Simulation summary

PBEsol run on ZnAuK (P4/nmm) finished: bulk resistivity at room temperature = 22 μΩ·cm